Q: What does r²SCAN give for the F–F complex (F(O)–Fᵢ) in InGaZnO₄ (P2/m, No. 10) (Ga and Zn ordered in rows, charge 0, on the O site with 2 Ga at 1.89 to 1.90 Å and 2 Zn at 1.99 to 2.34 Å) (remark: such values missed their lab check)?
A: The initial-state O 1s BE shift vs. pristine bulk (one atom, 2.4 Å from defect center) is 0.07 eV, the initial-state O 1s BE shift vs. pristine bulk (one atom, 2.5 Å from defect center) is 0.03 eV, the initial-state ΔEB(O 1s), defective minus perfect crystal, for a single atom 2.9 Å from the defect centre (lower signed value of 2 site types there) is -0.47 eV, the O 1s BE shift vs. defect-free bulk in the initial-state approximation (single atom 2.9 Å from the defect centre, higher-valued of 2 environments at this distance) is 0.14 eV, the initial-state O 1s BE shift vs. pristine bulk (one atom, 3.1 Å from defect center) is -0.06 eV and the initial-state O 1s BE shift vs. pristine bulk (one atom, 3.2 Å from defect center) is 0.19 eV.